Calculated properties

With GFN1-xTB (tight binding), we obtain for B5P3As2 in R3m (+3% biaxial strain in (0001), no Poisson relaxation) an electron effective mass of 0.46 electron masses.